| Crystal | Case | Theory | Remark | Energy of the final state relative to the neutral dangling bond alone, H2 in the gas and an electron at the conduction edge of Si0.75Ge0.25 [eV] |
|---|---|---|---|---|
| threefold-coordinated Si with a dangling bond and three Si neighbours near the interface of SiO2 with Si0.75Ge0.25(001) pseudomorphically strained to Si | 0.8 Å into the Si0.75Ge0.25 from interface 2, total charge -1, reaction: Si-H + H in a bond of the channel → bare Si + H2 | HSE06 | one path at one site in one model; the bonds that change differ from those named; the products have a lower arrangement; this method missed its lab check | 0.49 |